Calculated properties

* InZn$_2$Ba$_2$ in C2/m: DFT-r2SCAN shortest Zn–Zn distance 2.46 angstrom, distance between the nearest zinc and indium atoms 2.81 angstrom, distance between the nearest barium and zinc atoms 3.39 angstrom